Within r2SCAN+D3(BJ)-ATM, BiCdSrF (space group P4/nmm) (+2% axial strain in the [110] direction) is found to have a volume of 24.3 Å³/atom.

Al₂ZnCdLa (space group I4̄m2) was studied in hybrid DFT (HSE06), where its formation energy equals -0.43 eV/atom.